r2SCAN on r2SCAN+rVV10 geometries gives an O atom (in CO; bonded to C) of the adsorbed product of the step CoCp(CO)2 → Co(C5H5)(CO)* + CO* on clean Al(111) surface (0.91 nm⁻² coverage) (remark: the product may have lower forms) a Bader atomic charge q(O) in the electronic ground state of -1.13 e, a final-state partial charge on O from Bader analysis, including the charge of the core hole of -0.75 e and a change in adsorbate Bader electron population from the ground state to the core-hole state (overestimates electron transfer) of 1.15.
r2SCAN molecular dynamics predicts that one impact of a neutral 15 eV Ar atom on F-modified Si(100) (13.5 F nm⁻² added to the bare p(2×2) buckled-dimer reconstruction) (incident along the normal, aimed at a point 0.1 Å from the highest atom, which is F, on a line that passes 0.10 Å from F 1.0 Å above the top and 1.01 Å from Si 0.2 Å below the top, slab at 0 K, at the moment of the greatest force on the projectile) (remark: one trajectory, not a mean) has a net force on the projectile of 19.5 eV/Å, a projectile–nearest F distance of 1.69 Å and a depth of the projectile relative to the highest host atom (positive below, negative above) of -2.42 Å.